{"compound": "In-Zn-O in the amorphous phase (In:Zn at. ratio 1:5)", "system": "Zn atom (bonded to 5 O; 3.95 Å from the defect) at an O vacancy holding one H (charge -1; as H on metal; the missing O was bonded to 1 In and 3 Zn; nearest metals Zn at 1.9 Å, Zn at 2.0 Å, Zn at 2.1 Å, In at 2.6 Å and Zn at 3.1 Å)", "method": "r2SCAN", "remark": "such values missed their lab check; a learned potential made the glass; metals trap two of the electrons, and in HSE06 such forms are almost never as stable as charge +1", "nuclear quadrupole coupling constant C_Q of ⁶⁷Zn [MHz]": 18.9, "ηQ": 0.70}
{"compound": "Ga-Zn-O in the amorphous phase (Ga:Zn at. ratio 1:1)", "system": "Zn atom (bonded to 4 O; 3.19 Å from the defect) at interstitial H (charge -1; as H on metal; nearest metals Zn at 1.6 Å, Zn at 2.0 Å, Zn at 3.2 Å, Ga at 3.2 Å and Zn at 3.5 Å)", "method": "r2SCAN", "remark": "such values missed their lab check; a learned potential made the glass; usually not the lowest form at this charge; the sign means little, as η is near 1", "nuclear quadrupole coupling constant C_Q of ⁶⁷Zn [MHz]": 16.4, "ηQ": 0.97}